{"formula": "Pt8NiAg", "sg": "#10", "xc": "PBEsol+SOC", "mean density of states in a window of roughly ±0.4 eV centred on EF [states/eV per atom]": 1.318, "highest spin magnetic moment among all atomic sites [μ_B]": 0.580, "largest orbital moment magnitude on any atom [μ_B]": 0.030, "energy of mixing ΔE_mix (reference states: Pt4Ni and Pt4Ag, both in space group R-3m) [meV atom⁻¹]": 26.01}
{"formula": "PdCu4In", "sg": "#216", "xc": "SevenNet-0 (machine-learned potential)", "shear modulus (VRH average) [GPa]": 26.61, "E_VRH [GPa]": 74.79, "C11 [GPa]": 159.9, "C12 [GPa]": 117.2, "C44 [GPa]": 30.82, "ν_VRH": 0.405}
{"formula": "SnSi2O6", "sg": "#46", "xc": "MACE-MPA-0 (machine-learned potential)", "volume [Å³ per atom]": 16}
{"formula": "BaGa2B2O7", "sg": "R32", "xc": "PBEsol", "average high-frequency dielectric constant": 2.731, "long-wavelength index of refraction (isotropic average)": 1.653, "linear birefringence (e-ray index minus o-ray index)": -0.043}
{"formula": "GaAl6P7", "sg": "#119", "xc": "PBEsol", "static dielectric constant κ": 11}
{"formula": "NbPt", "sg": "#123", "xc": "RPA@PBEsol", "remark": "doubtful: it includes the strain energy of another functional's geometry", "heat of formation [eV per atom]": -0.7}
{"formula": "ordered Ba0.5Ca0.5O", "sg": "#123", "xc": "LDA", "wavenumber of the lowest-lying optical phonon at the Brillouin zone centre (negative if imaginary) [cm⁻¹]": -224.1}
{"formula": "Sr2MnO2Cl2", "sg": "#139", "case": "uniaxial strain ∥ [001]: +1.6%, transverse dimensions constant", "xc": "r2SCAN+rVV10", "total magnetic moment per atom [μB per atom]": 0.7}
{"formula": "Ta2PtPd", "sg": "#38", "case": "using the Zr2PtPd cell parameters", "xc": "PBEsol+DMFT", "theoretical energy band gap [eV]": 0.0}
{"formula": "Cu2HgSnSe3Te", "sg": "#8", "xc": "PET-OMAD-S (machine-learned potential)", "remark": "without LO-TO splitting", "highest optical phonon frequency at Γ [cm⁻¹]": 214}
{"formula": "CuAgAl2S2Se2", "sg": "#1", "xc": "mBJ", "conduction-band effective mass [mₑ]": 0.25}
{"formula": "YZrPb", "sg": "P4/nmm", "xc": "HSE06", "B0 [GPa]": 76}